Simulation summary

crystal  symmetry  case  theory  result  measured
RbNaMg2Bi2  P4mm, no. 99  neutral point defect V_{Mg}, supercell size: 24 atoms  HSE  calculated largest eigenvalue gap in the neighborhood of the Fermi level 0.382 eV; calculated gap between the highest occupied and lowest unoccupied levels 0.000 eV  -
Na2ZrGe2O7  P-1, no. 2  point defect F_{O} (site 4 of 7), site fraction 1/14  HSE12  calculated largest eigenvalue gap in the neighborhood of the Fermi level 2.446 eV; calculated gap between the highest occupied and lowest unoccupied levels 2.424 eV; total spin moment per cell 1 Bohr magnetons  -
GeTe  -  neutral point defect V_{Te} in a sheet, supercell size: 36 atoms  sX-LDA  calculated largest eigenvalue gap in the neighborhood of the Fermi level 0.295 eV; calculated gap between the highest occupied and lowest unoccupied levels 0.295 eV  -
MgAgAs-type TiPtGe  -  point defect Pd_{Ti}, site fraction 1/8  GGA-PBEsol  calculated largest eigenvalue gap in the neighborhood of the Fermi level 0.282 eV; calculated gap between the highest occupied and lowest unoccupied levels 0.000 eV  -
Ga8PAs7  P2, no. 3  -  r2SCAN+D4  calculated largest eigenvalue gap in the neighborhood of the Fermi level 1.220 eV; calculated gap between the highest occupied and lowest unoccupied levels 1.220 eV  -
In8P5As3  Cm, no. 8  point defect Fe_{In} (site 5 of 6), site fraction 1/16  r²SCAN  calculated largest eigenvalue gap in the neighborhood of the Fermi level 0.368 eV; calculated gap between the highest occupied and lowest unoccupied levels 0.368 eV  -
RbLiO  Pnma, no. 62  -  r²SCAN  calculated largest eigenvalue gap in the neighborhood of the Fermi level 3.006 eV; calculated gap between the highest occupied and lowest unoccupied levels 3.006 eV  -
YLuO3  R-3, no. 148  point defect Sr_{Y}, site fraction 1/6  HSE  calculated largest eigenvalue gap in the neighborhood of the Fermi level 5.032 eV; calculated gap between the highest occupied and lowest unoccupied levels 0.547 eV; total spin moment per cell 1 Bohr magnetons; maximum site-projected spin moment 0.312 Bohr magnetons  -
Ga4BAs3Sb2  Cm, no. 8  neutral point defect Sb_{As} (site 1 of 3), supercell size: 30 atoms  vdW-DF-cx  calculated largest eigenvalue gap in the neighborhood of the Fermi level 0.283 eV; calculated gap between the highest occupied and lowest unoccupied levels 0.283 eV  -
CaSc2O4  Cmcm, no. 63  -  HISS  calculated largest eigenvalue gap in the neighborhood of the Fermi level 5.354 eV; calculated gap between the highest occupied and lowest unoccupied levels 5.354 eV  -
In3Ga3S2Te4  Cm, no. 8  -  MS-PBEl  calculated largest eigenvalue gap in the neighborhood of the Fermi level 1.127 eV; calculated gap between the highest occupied and lowest unoccupied levels 1.127 eV  -
ZrSnS2Te2  Cm, no. 8  neutral point defect Sn_{Te} (site 1 of 3), supercell size: 24 atoms  revPBE0  calculated largest eigenvalue gap in the neighborhood of the Fermi level 1.398 eV; calculated gap between the highest occupied and lowest unoccupied levels 1.398 eV  -
t-ZrO2  -  -  B1WC  calculated largest eigenvalue gap in the neighborhood of the Fermi level 5.543 eV; calculated gap between the highest occupied and lowest unoccupied levels 5.543 eV  band gap 5.8 eV (tetragonal)
Ge6STe5  P1, no. 1  point defect P_{Te} (site 4 of 5), site fraction 1/10  r²SCAN  calculated largest eigenvalue gap in the neighborhood of the Fermi level 0.204 eV; calculated gap between the highest occupied and lowest unoccupied levels 0.000 eV  -
Cu3VSe4  P-43m, no. 215  neutral point defect H_{i}, supercell size: 32 atoms  GGA-PBEsol  calculated largest eigenvalue gap in the neighborhood of the Fermi level 0.630 eV; calculated gap between the highest occupied and lowest unoccupied levels 0.018 eV  -
beta-As2Te3  R-3m  -  r²SCAN  calculated largest eigenvalue gap in the neighborhood of the Fermi level 0.287 eV; calculated gap between the highest occupied and lowest unoccupied levels 0.287 eV  As2Te3 (amorphous): optical gap 0.83 eV (300 K, liquid quenched)